Ta2Ni3(110) surface (space group P4/nmm), d_slab = 4.4 Å by MACE-MPA-0 (machine-learned potential) => surface energy per unit area 1.9 J/m2
CuPS(010) surface (space group Pnma), d_slab = 8.8 Å by DFT (LDA) (remark: doubtful: it includes the strain energy of another functional's geometry) => surface energy per unit area 0.7 J/m2
SrTiSb2(11-20) surface (space group R-3m), d_slab = 8.2 Å by WC (remark: doubtful: it includes the strain energy of another functional's geometry) => surface energy per unit area 0.8 J/m2
Ni8SnAs2(100) surface (space group P-1), d_slab = 8.2 Å by DFT (r2SCAN) => surface energy per unit area 1.4 J/m2
NaClF2 (space group R-3m), (10-10) surface, 7.5 Å film by PET-MAD-S 1.6+D3(BJ) (machine-learned potential) => surface energy per unit area 0.4 J/m2
LiSrP(11-20) surface (space group P63/mmc), d_slab = 10.9 Å by rVV10 (remark: doubtful: it includes the strain energy of another functional's geometry) => surface energy per unit area 1.0 J/m2
ordered In0.8Ga0.2Te0.8Se0.2(100) surface (space group Imm2), d_slab = 8.5 Å by PET-OMAD-S (machine-learned potential) => surface energy per unit area 0.3 J/m2
BaPtZn3(010) surface (space group Cmc21), d_slab = 12.0 Å by MACE-MPA-0 (machine-learned potential) => surface energy per unit area 0.5 J/m2
Li2ZnSi(0001) surface (space group P63/mmc), d_slab = 8.1 Å by DFT (LDA) (remark: doubtful: it includes the strain energy of another functional's geometry) => surface energy per unit area 0.5 J/m2
La3PdSn3Ge2(10-10) surface (space group P-62m), d_slab = 6.6 Å by DFT (PBEsol) => surface energy per unit area 0.8 J/m2
Hf3Co2NiSi3(11-20) surface (space group P3m1), d_slab = 7.9 Å by DFT (PBEsol) => surface energy per unit area 2.0 J/m2
Ta5Pt (space group Cmmm), (100) surface, 10.0 Å film by MACE-MPA-0 (machine-learned potential) => surface energy per unit area 2.6 J/m2
InSnBr3(11-20) surface (space group R3c), d_slab = 8.0 Å by HISS (remark: doubtful: it includes the strain energy of another functional's geometry) => surface energy per unit area 0.0 J/m2
Mg2Pd3Sb(10-10) surface (space group P-3m1), d_slab = 11.7 Å by vdW-DF3-opt1 (remark: doubtful: it includes the strain energy of another functional's geometry) => surface energy per unit area 1.2 J/m2
SrS3 (space group P-421m), (100) surface, 16.6 Å film by DFT (PBEsol) => surface energy per unit area 0.4 J/m2
Ga3BN3P(11-20) surface (space group P3m1), d_slab = 6.4 Å by vdW-DF2 (remark: doubtful: it includes the strain energy of another functional's geometry) => surface energy per unit area 1.3 J/m2
FeAlGe(001) surface (space group P4/nmm), d_slab = 10.9 Å by DFT (PBEsol) => surface energy per unit area 1.5 J/m2
KCuO2 (space group Cmcm), (100) surface, 11.2 Å film by PET-MAD-S 1.6 (machine-learned potential) => surface energy per unit area 0.3 J/m2
PdAg2(001) surface (space group I4/mmm), d_slab = 17.8 Å by DFT (PBEsol) => surface energy per unit area 1.2 J/m2
Sr2ZnPBi(100) surface (space group Cmc21), d_slab = 8.8 Å by r2SCAN+rVV10 => surface energy per unit area 0.8 J/m2
Li2CaAg2P2 (space group R-3m), (11-20) surface, 10.6 Å film by r2SCAN+SOC (remark: doubtful: it includes the strain energy of another functional's geometry) => surface energy per unit area 0.9 J/m2
ordered Cd0.2Zn0.8Te(100) surface (space group I-4), d_slab = 19.4 Å by hybrid DFT (HSE06) => surface energy per unit area 0.5 J/m2
YHOS(010) surface (space group P21/m), d_slab = 5.8 Å by DFT (LDA) (remark: doubtful: it includes the strain energy of another functional's geometry) => surface energy per unit area 1.0 J/m2
Pt2NiCuAl6(010) surface (space group Cm), d_slab = 4.1 Å by r2SCAN+rVV10 => surface energy per unit area 1.8 J/m2